Computed values

hydroxylated α-Al2O3(0001) (15.3 bridging OH per nm²) with adsorbed Ni(PF3)4, coverage 0.73 × 10¹⁴ cm⁻², molecular state by RPBE-D3//r2SCAN+rVV10 (remark: not checked against measurements) -> binding energy to the surface (negative if bound) -0.68 eV
SiH3Br/Mo(110) by rev-vdW-DF2 (remark: this method missed its lab check; some starts fell apart, so it may be short-lived) -> ΔE_ads (negative for stable adsorption) -2.55 eV, ΔE_f (vs. SiH4(g), HBr(g), H2(g)) -3.28 eV
MeOH adsorbed on Si(100)-(2×1), with one Cl on each dimer atom, coverage 0.85 × 10¹⁴ cm⁻², molecular state by HSE06-D3//r2SCAN+rVV10 (remark: not checked against measurements) -> binding energy to the surface (negative if bound) -0.19 eV
pyrrole adsorbed on α-quartz SiO2(0001) with 9.7 geminal silanols per nm², coverage 0.70 per nm², intact by r2SCAN+rVV10 (remark: this method missed its lab check) -> binding energy to the surface (negative if bound) -0.51 eV
CO on amorphous HfO2 with fluorine at 6.7 per nm², coverage 0.84 × 10¹⁴ cm⁻², molecular state by ωB97M-V//r2SCAN+rVV10 (remark: not checked against measurements; one small patch, and a learned potential made the glass; the surface is metastable, as it has a lower form) -> binding energy to the surface (negative if bound) -0.55 eV
GaEt3 adsorbed on bare Si0.5Ge0.5(100), with buckled dimers (p(2×2)), coverage 0.82 × 10¹⁴ cm⁻², molecular state by HSE06-D3//r2SCAN+rVV10 (remark: the same calculation in r2SCAN+rVV10 missed its lab check; one random arrangement of the alloy; at best metastable, as a reacted form is lower in r2SCAN+rVV10) -> binding energy to the surface (negative if bound) -1.32 eV
CH2NH/Ru(10-11) by RPBE//rev-vdW-DF2 (remark: the same calculation in rev-vdW-DF2 missed its lab check) -> ΔE_ads (negative for stable adsorption) -1.46 eV, ΔE_f (vs. CH4(g), NH3(g), H2(g)) 1.00 eV
adsorbed SiCl3CH3 on Si-terminated NiSi2(111) by r2SCAN+rVV10//rev-vdW-DF2 (remark: the same calculation in rev-vdW-DF2 missed its lab check) -> ΔE_ads (negative for stable adsorption) -0.43 eV, E_f (vs. CH4(g), SiH4(g), HCl(g), H2(g)) -2.92 eV
BH3 adsorbed on β-Si3N4(0001) with 6.0 NH2 and 6.0 NH per nm², coverage 0.67 per nm², intact by HSE06-D3//r2SCAN+rVV10 (remark: not checked against measurements; counts from the monomer, though the vapour can be largely dimers) -> binding energy to the surface (negative if bound) -1.83 eV
IrF5/Ir(111) by optB88-vdW//rev-vdW-DF2 (remark: the same calculation in rev-vdW-DF2 missed its lab check) -> ΔE_ads (negative for stable adsorption) -3.72 eV, formation energy with Ir(s), HF(g) and H2(g) as reference states 2.23 eV
WCl5 adsorbed on hydroxylated anatase TiO2(001) with 4.7 × 10¹⁴ terminal OH per cm², coverage 0.78 × 10¹⁴ cm⁻², molecular state by rev-vdW-DF2//r2SCAN+rVV10 (remark: not checked against measurements; the real surface's reconstruction is left out; a bond of the surface opens) -> binding energy to the surface (negative if bound) -1.67 eV
HfF4 adsorbed on hydroxylated monoclinic ZrO2(-111), with 4.5 bridging OH per nm², coverage 0.75 per nm², intact by r2SCAN+rVV10 (remark: not checked against measurements; a bond of the surface opens) -> binding energy to the surface (negative if bound) -3.77 eV
atomic N adsorbed on bare NiSi(010), in the setting Pnma, whose b is the shortest axis, 0.89/nm² coverage by RPBE (remark: not checked against measurements; the thin slab distorts; the surface is metastable, as it has a lower form) -> binding energy to the surface (negative if bound) -5.46 eV, E_ad referenced to 0.5 N2 -0.40 eV
CH2CHOH/Ni(111) by r2SCAN+rVV10//rev-vdW-DF2 (remark: the same calculation in rev-vdW-DF2 missed its lab check) -> ΔE_ads (negative for stable adsorption) -1.24 eV, ΔE_f (vs. CH4(g), H2O(g), H2(g)) 2.04 eV
SiCl4 adsorbed at the bare (110) facet of InP, coverage 0.68 × 10¹⁴ cm⁻², molecular state by RPA@PBEsol//r2SCAN+rVV10 (remark: not checked against measurements; at best metastable, as a reacted form is lower in r2SCAN+rVV10) -> binding energy to the surface (negative if bound) -0.41 eV
TaCl5 precursor or reactant on a fluorinated hexagonal wurtzite ZnO(10-10) surface with 11.9 fluorine atoms per nm², coverage 0.75 × 10¹⁴ cm⁻², molecular state by rev-vdW-DF2//r2SCAN+rVV10 (remark: not checked against measurements; the surface is metastable, as it has a lower form; at best metastable, as a reacted form is lower in r2SCAN+rVV10; a bond of the surface opens) -> binding energy to the surface (negative if bound) -1.22 eV